As measured, GeO2 (amorphous, glass) has a Young's modulus of 43.3 GPa. As measured, GeO2 (amorphous, vitreous) has a Poisson's ratio of 0.19 (77 K). As measured, GeO2 (rutile, P42/mnm) has a longitudinal speed of sound of 8.56 km/s (298 K), a transverse speed of sound of 4.9 km/s (298 K) and a Debye temperature of 773.3 K (293 K, from elastic constants, Hill average of single-crystal elastic constants, ultrasonic pulse). As measured, GeO2 (tetragonal, P42/mnm) has a shear modulus of 150 GPa (isotropic average).
Task: estimate the DFT-PBEsol result for alpha-PbO2-type germanium dioxide (Pbcn).
Answer: VRH shear modulus G 133.4 GPa, aggregate Young's modulus Y (VRH) 337.6 GPa, Poisson's ratio ν_H in the Hill approximation 0.266, polycrystalline longitudinal sound velocity 8.164 km s⁻¹, transverse elastic wave velocity in the polycrystal 4.611 km s⁻¹ and elastic-constant Debye temperature T_D 727.9 K

Q: What does DFT-HSE06 give for zinc-blende MgSe (F-43m)?
A: The VRH shear modulus G is 17.64 GPa, the aggregate Young's modulus Y (VRH) is 47.30 GPa, the elastic stiffness coefficient c11 is 62.91 GPa, the elastic stiffness coefficient c12 is 42.90 GPa, the elastic stiffness coefficient c44 is 25.78 GPa and the Poisson's ratio ν_H in the Hill approximation is 0.341.

Q: What does PET-OMAD-S (machine-learned potential) give for Pd4Ag3AuZn2 (Amm2)?
A: The VRH shear modulus G is 49.00 GPa, the aggregate Young's modulus Y (VRH) is 132.3 GPa, the highest zone-center phonon frequency of the computed cell is 225.0 cm^-1, the mixing enthalpy with respect to I4/mmm Pd2Au2Zn and I4/mmm Pd2Ag2Zn is -7.865 meV/atom, the Poisson's ratio ν_H in the Hill approximation is 0.350 and the polycrystalline longitudinal sound velocity is 4.222 km s⁻¹.

Task: estimate the PET-OMat-S (machine-learned potential) result for Ti2VSn (P4/mmm).
Answer: VRH shear modulus G 49.29 GPa, aggregate Young's modulus Y (VRH) 129.4 GPa, elastic stiffness coefficient c11 152.5 GPa, elastic stiffness coefficient c12 106.3 GPa, elastic stiffness coefficient c13 84.11 GPa and elastic stiffness coefficient c33 183.7 GPa

Task: estimate the PET-OMAD-S (machine-learned potential) result for Ta2NbC3 (P-3m1).
Answer: VRH shear modulus G 148.1 GPa, aggregate Young's modulus Y (VRH) 380.7 GPa, elastic stiffness coefficient c11 484.9 GPa, elastic stiffness coefficient c12 178.4 GPa, elastic stiffness coefficient c13 224.5 GPa and elastic stiffness coefficient c33 431.7 GPa

Task: estimate the SevenNet-l3i5 (machine-learned potential) result for Mg2AgGaS4 (I-42m).
Answer: VRH shear modulus G 18.95 GPa, aggregate Young's modulus Y (VRH) 51.06 GPa, elastic stiffness coefficient c11 73.61 GPa, elastic stiffness coefficient c12 49.77 GPa, elastic stiffness coefficient c13 47.00 GPa and elastic stiffness coefficient c33 68.78 GPa

Task: estimate the MACE-MPA-0 (machine-learned potential) result for LaYMo2O8 (I-4m2).
Answer: VRH shear modulus G 25.01 GPa, aggregate Young's modulus Y (VRH) 69.67 GPa, highest zone-center phonon frequency of the computed cell 787.8 cm^-1, Poisson's ratio ν_H in the Hill approximation 0.393, polycrystalline longitudinal sound velocity 5.457 km s⁻¹ and transverse elastic wave velocity in the polycrystal 2.292 km s⁻¹

Task: estimate the EAM (force field) result for Cu3AuAg6 (C2).
Answer: VRH shear modulus G 36.53 GPa, aggregate Young's modulus Y (VRH) 99.58 GPa, highest zone-center phonon frequency of the computed cell 195.0 cm^-1, Poisson's ratio ν_H in the Hill approximation 0.363, polycrystalline longitudinal sound velocity 3.940 km s⁻¹ and transverse elastic wave velocity in the polycrystal 1.828 km s⁻¹